Calculated properties

Na₄O₈Pd₃Rh [C2/m, monoclinic] was studied in HSE06 hybrid DFT, where its calculated band gap Eg equals 1.4 eV.